DFT-r2SCAN gives Ca₄MgN₆Ti₂ [No. 12] a calculated band gap E_g of 2.3 eV. DFT-HSE06 predicts that InLaTe₂ [No. 166] has a calculated minimum direct band gap of 1.56 eV.